amorphous InGaZnO₄, O atom (bonded to 2 In, 1 Ga and 1 Zn; 3.15 Å from the defect) at an O vacancy holding two H (charge +2; as one H on metal and a hydroxyl; the missing O was bonded to 3 In and 1 Ga; nearest metals In at 2.1 Å, In at 2.2 Å, Ga at 2.3 Å, In at 2.4 Å and Ga at 3.4 Å) by r²SCAN (remark: such values missed their lab check; a learned potential made the glass) => nuclear quadrupole coupling constant C_Q of ¹⁷O -1.47 MHz, η_Q 0.54